Simulation summary

When V5W5Si6 (Cm) is calculated with DFT (r2SCAN), the electrical resistivity at 300 K is 137 μΩ·cm.